Computed values

r2SCAN meta-GGA predicts that K2LaBiO4 (space group P2/m) has a number of 3p electrons per potassium atom in filled states of 5.9, a band center ε_3p − E_VBM of occupied K states of -13.23 eV, a number of 5d electrons per lanthanum atom in filled states of 1.2, a band center ε_5d − E_VBM of occupied La states of -2.63 eV, a number of 4f electrons per lanthanum atom in filled states of 0.3 and a band center ε_4f − E_VBM of occupied La states of -1.65 eV.